First-principles data

Task: estimate the r²SCAN+rVV10 on rescaled rev-vdW-DF2 geometries result for C diffusion toward the bulk at the Ir(111) surface (from the most stable adsorbed state of C to its most stable absorbed state at depth ≤ 2.15 Å, at 1.7 atoms/nm²).
Answer: overall barrier (without zero-point energy) 1.85 eV

Q: What does r²SCAN+rVV10 give for the reaction GeH4(g) + Cl* → H* + GeH3Cl(g) (exchange with a surface group; the two bonds swap partners) at a surface Ge atom on Cl-passivated Ge(110) (lateral cell area of 1.36 nm²) (remark: not checked against measurements; includes a rearrangement after desorption; includes the strain of a crowded layer)?
A: The overall barrier (largest rise from any state to a later one, desorption included) is 1.91 eV.

Q: What does HSE06-D3(BJ)//r²SCAN+rVV10 give for the etch step *Zn + *OH + HBr(g) → *Zn-Br + H2O(g) (HBr turning OH into H2O, with its Br going to Zn) on amorphous InGaZnO4 surface with an OH density of 6.9 nm⁻² (A = 1.16 nm² per surface cell) (remark: not checked against measurements; no saddle was found; one patch of a glass that a learned potential made; the surface is metastable, as it has a lower form)?
A: The overall barrier (largest rise from any state to a later one, desorption included) is 0.15 eV.

Task: estimate the HSE06-D3(BJ)//r²SCAN+rVV10 result for the reaction GeH4(g) + Cl* → GeH3* + HCl(g) (exchange with a surface group; the two bonds swap partners) at a surface Ge atom next to Ge on Cl-terminated Si(001)-(2×1) (lateral cell area of 2.36 nm²) (remark: not checked against measurements; includes a rearrangement after desorption).
Answer: overall barrier (largest rise from any state to a later one, desorption included) 1.47 eV

Task: estimate the rev-vdW-DF2//r²SCAN+rVV10 result for the etch step (*Si)2(*SiCl)Si• + FNO(g) → (*Si)2(*SiCl)SiF + NO(g) (the dangling bond taking F from FNO) on (2×1)-reconstructed Si(100) surface with each dimer atom capped by a single Cl (1.18 nm² slab model) (remark: r2SCAN+rVV10 missed its lab check on barriers; no saddle was found; semilocal DFT tends to lower or remove radicals' barriers).
Answer: overall barrier (largest rise from any state to a later one, desorption included) 0.11 eV

Task: estimate the RPBE//r²SCAN+rVV10 result for the reaction O-H* + Hf(NMe2)4 → O-Hf(NMe2)3* + HNMe2 (first ligand exchange) on GaN(0001), with OH on three in four of the top Ga atoms and H2O on the rest (lateral cell area of 1.05 nm²) (remark: r2SCAN+rVV10 missed its lab check on barriers; a barrierless path may exist; a lower path may exist; includes a rearrangement after desorption; the polar slab has an unscreened field).
Answer: overall barrier (largest rise from any state to a later one, desorption included) 1.96 eV

Task: estimate the HSE06-D3(BJ)//r²SCAN+rVV10 result for the reaction O-H* + O-Zr(NEtMe)3* → (O)2Zr(NEtMe)2* + HNEtMe (later ligand exchange; following O-H* + Zr(NEtMe)4 → O-Zr(NEtMe)3* + HNEtMe; the grafted Zr is bonded to two O of the surface) on monoclinic ZrO2(-111) with a bridging hydroxyl coverage of 4.5 OH/nm² (lateral cell area of 1.33 nm²) (remark: r2SCAN+rVV10 missed its lab check on barriers; other bonds change too).
Answer: overall barrier (largest rise from any state to a later one, desorption included) 1.47 eV

Task: estimate the rev-vdW-DF2 result for out-diffusion of hydrogen at the C54-TiSi2(111) surface with Si termination (axes a < b < c, the most weakly bound atom of an adsorbed layer of 10.3 H atoms/nm² (7 per cell), with the others left on the surface, from its most stable site up to 2.15 Å deep to that on the surface) (remark: not checked against measurements; the clean surface is partly reconstructed; the shallow and deep sites lie at nearly one depth; the layer reconstructs the surface, and other reconstructions may be lower).
Answer: overall barrier (without zero-point energy) 0.43 eV, zero-point correction to the barrier -0.03 eV and rate prefactor (300 °C) 9e+12 s⁻¹

Q: What does RPBE//r²SCAN+rVV10 give for the ligand transfer F* + AlCl(CH3)2 → CH3* + AlFCl(CH3), which hands CH3 to a top Sc atom (originally bonded to 5 F) on ScF3(100) at its fivefold site (1.62 nm² cell) (remark: r2SCAN+rVV10 missed its lab check on barriers; a higher saddle may lie on the way; a lower path may exist; the barrier may be largely the molecule's release from another site; the product has a lower form)?
A: The overall barrier (largest rise from any state to a later one, desorption included) is 2.24 eV.

Task: estimate the rev-vdW-DF2 result for hydrogen diffusion from below toward the Nb(110) surface (1.6 H nm⁻², initial state: lowest-energy site 2.15–4.3 Å deep, final state: lowest-energy site ≤ 2.15 Å deep).
Answer: overall barrier (without zero-point energy) 0.34 eV, zero-point correction to the barrier -0.04 eV and rate prefactor (300 °C) 1.1e+13 s⁻¹

Task: estimate the ωB97M-V//r²SCAN+rVV10 result for the ligand transfer F* + Sn(acac)2 → acac* + SnF(acac), which hands acac to a top Al atom (originally bonded to 4 F and 2 O) on amorphous AlOF (1.39 nm² cell) (remark: r2SCAN+rVV10 missed its lab check on barriers; a lower path may exist; one site of one small amorphous model; the product has a lower form; the saddle covers only part of the step; the saddle may be that of another motion; the starting site has a lower form).
Answer: overall barrier (largest rise from any state to a later one, desorption included) 3.11 eV

Task: estimate the RPBE on rescaled rev-vdW-DF2 geometries result for F diffusion toward the bulk at the Cu(111) surface (from the most stable adsorbed state of F to its most stable absorbed state at depth ≤ 2.15 Å, at 2.0 atoms/nm²) (remark: not checked against measurements).
Answer: overall barrier (without zero-point energy) 2.68 eV

Task: estimate the r²SCAN+rVV10 result for the etch step *RuCl + *Cl → RuCl2(g) (the Ru is an adatom, and takes Cl from the terrace) on Ru(0001) with 4.0 Cl/nm² on the terrace (A = 1.01 nm² per surface cell) (remark: not checked against measurements; a higher saddle may lie on the way; the open-shell product is less sure).
Answer: overall barrier (largest rise from any state to a later one, desorption included) 4.82 eV

Task: estimate the HSE06-D3(BJ)//r²SCAN+rVV10 result for the ligand transfer F* + Hhfac → hfac* + HF, which hands hfac to a top Al atom (originally bonded to 5 F) on glassy AlF3 (A = 1.39 nm² per surface cell) (remark: r2SCAN+rVV10 missed its lab check on barriers; a higher saddle may lie on the way; a lower path may exist; one site of one small amorphous model; the barrier may be largely the molecule's release from another site; the product has a lower form).
Answer: overall barrier (largest rise from any state to a later one, desorption included) 2.04 eV

Q: What does HSE06-D3(BJ)//r²SCAN+rVV10 give for the etch step *HfF5 + *O + HF(g) + H2O(g) → *HfF5-F + *O-H + H2O(g) (HF splitting its H-F bond over HfF5 and O, with H2O as the proton's relay) on amorphous HfO2 with 6.7 F/nm² (at a site where one Hf atom starts bonded to F at 1.89, F at 2.06, F at 2.09, F at 2.15, F at 2.16, O at 1.96 Å, 1.19 nm² cell) (remark: not checked against measurements; a barrierless path may exist; a better way to the gas may need less; a higher saddle may lie on the way; a lower path may exist; one patch of a glass that a learned potential made; one site of one small amorphous model; the saddle may be that of another motion; the surface is metastable, as it has a lower form)?
A: The overall barrier (largest rise from any state to a later one, desorption included) is 1.43 eV.

Q: What does r²SCAN+rVV10 give for the etch step (*O)2Si(OH)2 + HF(g) + NH3(g) → (*O)SiF(OH)2 + *OH + NH3(g) (HF breaking the Si-O back bond, with NH3 as the proton's relay) on SiO2(0001) (α-quartz) with a surface hydroxyl density of 9.7 nm⁻² in the form of geminal silanols (A = 1.44 nm² per surface cell) (remark: this method missed its lab check on barriers; a better way to the gas may need less; a lower path may exist)?
A: The overall barrier (largest rise from any state to a later one, desorption included) is 1.68 eV.